HfVS4 [No. 164] (+2% biaxial strain in (0001), no Poisson relaxation) was studied in PBE+D3(BJ), where its mean distance to the nearest neighbour equals 2.465 Å, its shortest distance from S to its first shell of neighbours equals 2.411 Å and its longest distance from S to its first shell of neighbours equals 2.517 Å.
Within DFT (r2SCAN), Hg6SSe5 [No. 146] (constrained to the Cd6SSe5 lattice) is found to have a mean distance to the nearest neighbour of 2.600 Å and a mean distance from the Hg site to its 4 nearest neighbours of 2.640 Å.
Within DFT-PBE, MgFeO3 [No. 148] (+4.5% biaxial strain in (0001), no Poisson relaxation) is found to have a mean distance to the nearest neighbour of 1.960 Å, a shortest distance from O to its first shell of neighbours of 1.925 Å and a longest distance from O to its first shell of neighbours of 2.273 Å.
Hf2TiNb4N7 [No. 44] (shear strain of +1.12% between the [100] and [001] directions) was studied in DFT-PBEsol, where its mean distance to the nearest neighbour equals 2.160 Å, its shortest distance from Hf to its first shell of neighbours equals 2.164 Å and its longest distance from Hf to its first shell of neighbours equals 2.196 Å.
CoNi3SiPb3 [Pm] (on the lattice of CoNi3SiGe3) was studied in DFT-PBEsol, where its mean distance to the nearest neighbour equals 2.272 Å and its mean distance from the Pb site to its first shell of neighbours equals 2.516 Å.
InAlSeTe [P3m1] (+1.6% biaxial strain in the (0001) plane, other dimensions held) was studied in rev-vdW-DF2, where its mean distance to the nearest neighbour equals 2.678 Å, its shortest distance from Se to its first shell of neighbours equals 2.583 Å and its longest distance from Se to its first shell of neighbours equals 2.695 Å.
K5Sr2Bi3 [I4/mmm] (on the lattice of K5Sr2Sb3) was studied in DFT-PBE, where its mean distance to the nearest neighbour equals 3.561 Å and its mean distance from the Bi site to its first shell of neighbours equals 3.657 Å.
SrBaZr2O6 [No. 123] (shear strain of +4.5% between the [001] and [100] directions) was studied in DFT-PBEsol, where its mean distance to the nearest neighbour equals 2.235 Å, its shortest distance from Sr to its first shell of neighbours equals 2.803 Å and its longest distance from Sr to its first shell of neighbours equals 3.003 Å.
SnHfO4 [No. 65] (constrained to the SnGeO4 lattice) was studied in DFT-PBEsol, where its mean distance to the nearest neighbour equals 1.974 Å and its mean distance from the Hf site to its 6 nearest neighbours equals 1.993 Å.
Within DFT-PBE, nickel(II) fluoride [No. 136] (constrained to the MnF2 lattice) is found to have a mean distance to the nearest neighbour of 2.131 Å and a mean distance from the Ni site to its 6 nearest neighbours of 2.145 Å.
HfZrVN3 [P3m1] (+6.75% shear strain between [11-20] and [0001]) was studied in DFT (r2SCAN) (remark: doubtful), where its mean distance to the nearest neighbour equals 2.121 Å, its shortest distance from Zr to its first shell of neighbours equals 2.178 Å and its longest distance from Zr to its first shell of neighbours equals 2.372 Å.
Within DFT-PBEsol, GeTi3O8 [No. 149] (-4.5% strain along [0001], no Poisson relaxation) is found to have a mean distance to the nearest neighbour of 1.765 Å, a shortest distance from Ge to its first shell of neighbours of 1.725 Å and a longest distance from Ge to its first shell of neighbours of 1.741 Å.